Computed values

We ran WC on SrCaScAgTe₄ in P2/m, #10 (remark: doubtful: it includes the strain energy of another functional's geometry) and found that its energy of mixing from Ca2ScAgTe4 and Sr2ScAgTe4 in the P2/m structure is -10.84 meV/atom.